DFT results

transition-state theory on r²SCAN+rVV10 run on a-SiO2 with a surface OH coverage of 4.1 per nm², reaction O-H* + HfCp2Me2 → O-Hf(C5H5)Me2* + CpH (HfCp2Me2 = bis(cyclopentadienyl)dimethylhafnium), A = 1.45 nm², P = 10 Pa (remark: this method missed its lab check on sticking probabilities; one patch of a glass that a learned potential made; the saddle may be that of another motion; the slab has a lower form; with estimated vibrations) finished: log10 of the net rate per site in s⁻¹ at 150 °C, ignoring competing reactions = -7.0, log10 of the net rate per site in s⁻¹ at 250 °C, ignoring competing reactions = -6.0, log10 of the net rate per site in s⁻¹ at 350 °C, ignoring competing reactions = -5.3, log10 of the net rate per site in s⁻¹ at 450 °C, ignoring competing reactions = -4.8
transition-state theory on optB88-vdW//r²SCAN+rVV10 run on pristine W(110), reaction HfCl4 → HfCl3* + Cl* at a full inhibitor layer of ethanol (bound by EtOH → C2H5O* + ½ H2; 6.7 per nm²), less one molecule per cell,, A = 1.48 nm², P = 10 Pa (remark: not checked against measurements; from a constrained structure, not a true saddle; the inhibitors move aside, over an unknown barrier; the reference layer relaxed to a lower form; the top may be a constrained point on the way into the layer; with estimated vibrations) finished: log10 of the net rate per site in s⁻¹ at 150 °C, ignoring competing reactions = -4.2, log10 of the net rate per site in s⁻¹ at 250 °C, ignoring competing reactions = -3.8, log10 of the net rate per site in s⁻¹ at 350 °C, ignoring competing reactions = -5.2
transition-state theory on optB88-vdW//r²SCAN+rVV10 run on pristine Ru(0001), reaction MoCl5 → MoCl4* + Cl* at a full inhibitor layer of (dimethylamino)trimethylsilane (bound by SiMe3(NMe2) → SiC5H14N* + ½ H2; 1.9 per nm²), A = 1.57 nm², P = 10 Pa (remark: not checked against measurements; the inhibitors move aside, over an unknown barrier; the product can fall back, so it assumes a further step that takes 1 s; with estimated vibrations) finished: log10 of the net rate per site in s⁻¹ at 250 °C, ignoring competing reactions = 2.2, log10 of the net rate per site in s⁻¹ at 400 °C, ignoring competing reactions = 1.9, log10 of the net rate per site in s⁻¹ at 550 °C, ignoring competing reactions = 1.6
transition-state theory on optB88-vdW//r²SCAN+rVV10 run on a-Si3N4 with 4.3 NH2/nm² and 4.3 NH/nm², reaction N-H* + HfCp(NMe2)3 → N-Hf(C5H5)(NMe2)2* + HNMe2 (HfCp(NMe2)3 = (cyclopentadienyl)tris(dimethylamido)hafnium) at a full inhibitor layer of benzenethiol (bound by PhSH + NH2* → C6H5S* + NH3; 3.4 per nm²), less one molecule per cell,, A = 1.16 nm², P = 10 Pa (remark: not checked against measurements; its edge-sharing tetrahedra may be unusually reactive; one patch of a glass that a learned potential made; the slab has a lower form; with estimated vibrations) finished: log10 of the net rate per site in s⁻¹ at 150 °C, ignoring competing reactions = -14.2, log10 of the net rate per site in s⁻¹ at 250 °C, ignoring competing reactions = -12.6, log10 of the net rate per site in s⁻¹ at 350 °C, ignoring competing reactions = -11.4